First-principles data

At the GGA-PBEsol level, aluminum-doped tetragonal ZrO₂ (space group P42/nmc) with Al on 6.25% of its cation sites and compensating vacancies on 1.56% of its O sites (clamped to the polar phase's (001) plane at -3% biaxial strain, in its own lowest orientation, one quasi-random Zr30Al2O63 cell) (remark: not checked against measurements) shows a calculated energy band gap (counting any defect levels) of 3.80 eV.